DFT results

compound  space group  functional  density of states N(E) averaged over approximately EF ± 0.2 eV [states/eV per atom]
CaCdSn  No. 194  HSE06 hybrid DFT  0.160